DFT results

HSE06 on r²SCAN geometries gives a Ga atom (bonded to 5 O; 3.91 Å from the defect) at an O vacancy (charge 0; the missing O was bonded to 3 Ga; nearest metals Ga at 1.5 Å, Ga at 1.6 Å, Ga at 2.6 Å, Ga at 3.5 Å and Zn at 3.5 Å) in amorphous oxide with a metal composition of In:Ga:Zn = 1:4:1 (remark: such values missed their lab check; a learned potential made the glass) a NQCC C_Q for Ga-71 of 22.1 MHz.
DD-PBE0 on HSE06 geometries predicts that Ir on the Si site in α-quartz silica (charge -2, spin 1/2, about C1 symmetry, nucleus: O with 1 Si at 1.58 Å and 1 Ir at 2.05 Å, part of the defect, 2.05 Å from the atom with the most spin) has a ¹⁷O hyperfine coupling (Axx + Ayy + Azz)/3 of 1.52 MHz, an A_dip(¹⁷O) (A∥ = A_iso + 2A_dip) of 0.30 MHz and a net spin within the atom's Voronoi cell of -0.004 electrons.
r²SCAN-D4/SMD//B3LYP-D4 predicts that the aqueous reaction H3PO4 + Y(OH)2(OYF2(H2O))(H2O) → YF2(OP(O)(OH)2)(H2O) + Y(OH)3(H2O) (pure water as a continuum only, non-dissociated solutes at 1 mol/L) (remark: checked against only a few measurements) has a ΔG at 25 °C of -20.8 kJ mol⁻¹.
DD-PBE0 on HSE06 geometries predicts that the complex formed by Ti on the Hf site and Al on the Hf site in ferroelectric orthorhombic hafnium oxide (charge 0, spin 1/2, about C1 symmetry, nucleus: Al with 6 O at 1.88 to 2.03 Å, part of the defect, 1.88 Å from the atom with the most spin) (remark: a lower, rearranged state exists; the electron may be partly the host's own) has a ²⁷Al CQ of -5.50 MHz and a net spin within the atom's Voronoi cell of -0.009 electrons.
HSE06 hybrid DFT gives an O vacancy with added H near the interface of amorphous HfO2 on amorphous In2O3 (0.0 Å into the amorphous HfO2 from interface 1) (remark: one site in one model; the defect moves or rebonds away from this site; a lower structure may be missing; the passivant doesn't stay bonded at the defect; its depth differs with its charge; not checked against measurements) an Eb(H) at EF = EV of a-In2O3 (vs. free H atom, Eb > 0 means bound) of 5.22 eV, a dissociation energy for release of a free H atom, EF at midgap of a-In2O3 of 4.20 eV and an Eb(H) at EF = EC of a-In2O3 (vs. free H atom, Eb > 0 means bound) of 3.18 eV.
PBEsol ΔSCF on r²SCAN+rVV10 geometries predicts that a Cl atom (no bond to the surface; accepting 3 H bonds from O; one of 2 alike) of reacted SiH2Cl2 (split into SiH2 (on O) and 2 × Cl (with no bond to the surface)) on hydroxylated (111) surface of MgO with a bridging OH coverage of 13.1 nm⁻² (adsorbate coverage of 1.09 per nm²) (remark: not checked against measurements; other products may be lower) has a ΔBE(Cl 2p3/2) vs. Cl bonded to Si in SiH2Cl2(g) of -6.16 eV.
transition-state theory on HSE06-D3(BJ)//r²SCAN+rVV10 with a ωB97M-V cluster correction gives the etch step H2O2(g) → H2O (near the surface, with no covalent bond to it) + O (on the site's neighbour Si and a further Si), with the surface's Si-Si parted (the first reaction of H2O2 near the Ge-Si back bond of (*Ge)(*Si)(*SiH)GeH) on Si0.5Ge0.5(100)-(2×1), with one H on each dimer atom (near the site: one Si that starts bonded to Si at 2.34, Si at 2.36, Si at 2.39 and Ge at 2.40 Å, 1.22 nm² cell) (remark: r2SCAN+rVV10 missed its lab check on barriers; another bond may react more easily; one random arrangement of the alloy) a log10 of the rate of passage through the TS in s⁻¹ per free site from the gas-phase reactant at 1 Torr and 25 °C of -16.2, a log10 of the rate of passage through the TS in s⁻¹ per free site from the gas-phase reactant at 1 Torr and 250 °C of -8.4, a log10 of the rate of passage through the TS in s⁻¹ per free site from the gas-phase reactant at 1 Torr and 600 °C of -3.9, a log₁₀ of the surface reaction rate constant k (s⁻¹) from the adsorbed state at 25 °C of -10.1, a log₁₀ of the surface reaction rate constant k (s⁻¹) from the adsorbed state at 250 °C of -0.7 and a log₁₀ of the surface reaction rate constant k (s⁻¹) from the adsorbed state at 600 °C of 4.3.
HSE06 hybrid DFT predicts that Ta on the Al site in alpha-alumina (#167) (charge -3, spin 1/2, about C1 symmetry, nucleus: Al with 6 O at 1.72 to 2.02 Å, 3.5 Å from the atom with the most spin) (remark: this charge is never the stable one) has a ²⁷Al CQ of -10.5 MHz, an electric field gradient asymmetry parameter of 0.30, a net spin within the atom's Voronoi cell of 0.002 electrons, a s-projected spin magnetization within the atom's PAW sphere of 0.001 electrons and a p contribution to the site's PAW-sphere spin magnetisation of 0.001 electrons.
r2SCAN meta-GGA predicts that Mn segregated at the Σ9 (221)[1-10] symmetric tilt grain boundary in bcc Mo (most stable interstitial segregation site, A = 0.89 nm² per solute atom) (remark: this method missed its lab check) has a dopant or impurity segregation energy, bulk Mo substitutional site as zero (negative if trapped) of -0.53 eV.
HSE06 on r²SCAN+rVV10 geometries gives a bilayer of GaSe-type GaInSe2 (Se-Ga-In-Se from the bottom) on SnSe2 in AbC AbbA stacking (atomic planes listed from the bottom, A/B/C for anions, layers strained to share one in-plane unit cell) (remark: not checked against measurements) a valence band maximum with respect to the top-side vacuum level, at 0.25 of the Γ→K distance of -6.469 eV, a layer 1 contribution to the VBM (layers counted from the bottom) of 16 %, a layer 2 contribution to the VBM (layers counted from the bottom) of 84 %, a M-point conduction-band minimum (CBM) measured from the upper-surface vacuum level of -5.346 eV, a fraction of the CBM state localized on layer 1 from the bottom of 97 % and a fraction of the CBM state localized on layer 2 from the bottom of 3 %.
r²SCAN-D4//ωB97X-D3(BJ) predicts that the gas-phase dissociation Co(tBu-dad)2 → Co(tBu-dad) + tBu-dad (tBu-dad: 1,4-di-tert-butyl-1,4-diazabutadiene) (remark: not checked against measurements; a ground state's spin is unsure) has a bond dissociation energy D_0 of 3.60 eV.
r²SCAN with half a core hole predicts that a random O atom in indium gallium oxide (amorphous, 1 In per 1 Ga) (defect-free) (remark: such values missed their lab check; a learned potential made the glass) has an O K-edge absorption centroid (528–548 eV, 1 eV broadening, calibrated to the measured ZnO peak, maximum over 64 sites) of 539.42 eV, a 1σ spread of the O K-edge absorption centroid over 64 sites of 0.33 eV, an O K-edge XAS centroid (528–548 eV, 1 eV broadening, calibrated to the measured ZnO peak), averaged over the 15 sites bonded to 2 In and 1 Ga of 538.82 eV, an O K-edge XAS centroid (528–548 eV, 1 eV broadening, calibrated to the measured ZnO peak), averaged over the 12 sites bonded to 2 In and 2 Ga of 538.98 eV, a normalized first moment of the O K-edge absorption spectrum over 528–548 eV (1 eV broadening, calibrated to the measured ZnO peak, 7-site average for O bound to 3 In) of 538.34 eV and an O K-edge XAS centroid (528–548 eV, 1 eV broadening, calibrated to the measured ZnO peak), averaged over the 6 sites bonded to 3 In and 1 Ga of 538.67 eV.
PBE0-D3(BJ)/SMD//B3LYP-D4 gives the cleavage of the Si–O bond in the oxynitride cluster model Si(NH2)(OH)2–OSiH3 of silicon oxynitride by F⁻ and NH4⁺ in water (reactants plus 3 explicit H2O, preformed etchant complex conc. 1 M, associative mechanism) (remark: this method missed its lab check) a Gibbs free energy of association of the separated reactants into the reactant complex at 25 °C of 8.7 kJ mol⁻¹, a ΔG‡(TS1) vs. separated reactants (Si–F formation, 25 °C) of 34.8 kJ mol⁻¹, a ΔGIM relative to the sum of the isolated reactants (adduct intermediate, T = 25 °C) of 22.2 kJ mol⁻¹, a ΔG of TS2 vs. separated reactants (Si–O cleavage, 25 °C) of 54.9 kJ mol⁻¹ and a G_rel of the product complex (25 °C, reference: infinitely separated reactants) of -2.6 kJ mol⁻¹.
PBE0-D3(BJ) on r²SCAN+rVV10 geometries gives the reaction Si-O + H2S → Si-SH + H-O of one molecule with one Si-O bond in glassy HfSiO4 (selected Si–O bond, r = 1.61 Å, low TS and product energy, Si (attacked) bound to 4 O, O (leaving) bound to 1 Si and 1 Hf at 137° to the bond) (remark: barely checked against measurements; a learned potential made the glass; other bonds change too; probably about 0.2 eV too low, to judge by coupled cluster on molecules; the search is unsure in glasses with a metal; the highest of 2 saddles; the attacked bond doesn't fully break; a higher saddle may lie on the way) an E(TS) − E(free molecule) − E(empty glass) of 0.18 eV.
RPBE//rev-vdW-DF2 predicts that AlH(CH3)2* → AlH(CH3)* + CH3* on the (110) face of NiAl, Al/Ni-terminated, with 3.7 Cp nm⁻² preadsorbed (1.64 nm² of surface per periodic cell) (remark: the layer rearranges into a higher form than its reference, and a lower one may exist; the barrier may be far too high, as the path may not begin at the reactant's lowest pose) has an activation barrier relative to the adsorbed reactant of 1.03 eV.
r2SCAN meta-GGA gives a Zn atom (bonded to 5 O at 1.86 to 2.22 Å) in amorphous In-Ga-Zn oxide (In:Ga:Zn = 2:3:1) (defect-free, quenched sample 7) (remark: such values missed their lab check; a learned potential made the glass) a ⁶⁷Zn NQCC (C_Q) of -31.6 MHz and a quadrupolar asymmetry parameter ηQ of 0.43.